{"formula": "ZnMg₃SSeTe₂", "sg": "Pm, No. 6", "xc": "DFT (PBEsol)", "hole mass (harmonic mean over directions) [m_e]": 0.613, "energy of mixing from Mg4SSeTe2 and Zn4SSeTe2 in the Pm structure [meV/atom]": 31.95}
{"formula": "VBi₂AsO₈", "sg": "C2, No. 5", "case": "Cd substituting for Bi (Cd_{Bi}) (site 2 of 2), 1 in 4", "xc": "DFT (PBE)", "lattice constant a [Å]": 7.238, "lattice constant b [Å]": 11.73, "lattice constant c [Å]": 5.122, "mean distance from the doped site to its 8 nearest neighbours [Å]": 2.463, "change in volume per atom [%]": -2.393}
{"formula": "NbSn2S4Se2", "sg": "P3m1", "case": "neutral Sn interstitial, 36-atom cell, from the pure elements", "xc": "optB88-vdW", "remark": "doubtful: it includes the strain energy of another functional's geometry", "formation energy [eV]": 1.66}
{"formula": "γ-CuI", "xc": "PBE0", "theoretical band gap [eV]": 3.40, "experiment": "band gap 2.95 eV (sphalerite, 298 K, direct)"}